Crystal, System, Theory, Mo-Cl distance (bond that the reaction breaks) [Å], Mo-Cl Mayer bond order (bond that the reaction breaks), H-N distance (bond that the reaction breaks) [Å], H-N Mayer bond order (bond that the reaction breaks), Mo-N distance (bond that the reaction forms) [Å], Mo-N Mayer bond order (bond that the reaction forms)
the reactant complex of the gas-phase reaction MoCl5 + SiH3NHSiH3 → Mo(N(SiH3)2)Cl4 + HCl, doublet; second reactant: a molecular model of an imide bridge; surface modeled: silicon nitride, ωB97X-D3(BJ), 2.28, 1.11, 1.02, 0.88, 2.29, 0.42